Calculated properties

## monoclinic Pd4BiSe (C2/m), Mn_Pd center (next to 1 Bi, 7 Pd and 3 Se), 1 in 16
GGA-PBEsol results
density of states N(E) averaged over approximately EF ± 0.4 eV: 0.501 states/eV per atom
spin polarisation of the electronic states near the Fermi level: -3.95 %
total spin magnetic moment of the cell: 3.711 μB
highest spin magnetic moment among all atomic sites: 3.662 μB

## tetragonal Rb2TeBr4I2(101) slab (I4/m), 6.4 Å film
r2SCAN+rVV10 results
CBM depth below vacuum: 3.9 eV

## tetragonal Y5Au2Sb (I4/mcm)
HSE06 results
density of states N(E) averaged over approximately EF ± 0.4 eV: 0.659 states/eV per atom

## rhombohedral Sc2In2S (R-3m), In_Sc[0] center, 35-atom cell, from the pure elements
HSE06 results
remark: doubtful: it includes the strain energy of another functional's geometry
formation energy E_f: 1.6 eV

## tetragonal V2SiO5 (I41/amd), Al_Si center, 1 in 4
GGA-PBEsol results
remark: doubtful: the moment doesn't fit the electron count, so bands are partly filled on this k-mesh
density of states N(E) averaged over approximately EF ± 0.4 eV: 0.570 states/eV per atom
spin polarisation of the electronic states near the Fermi level: 76.62 %
total spin magnetic moment of the cell: 13.17 μB
highest spin magnetic moment among all atomic sites: 1.351 μB

## InGa2Te3, neutral Ga-on-Te antisite (site 6 of 6) in a sheet, 36-atom cell
HSE06 results
highest spin magnetic moment among all atomic sites: 0.138 μB

## tetragonal AuAg2In(100) slab (I4/mmm), 6.1 Å film
r²SCAN results
calculated energy gap: 0.0 eV

## monoclinic Cr2Ag2SbS6 (C2/m)
GGA-PBEsol results
atomic volume: 22 Å³/atom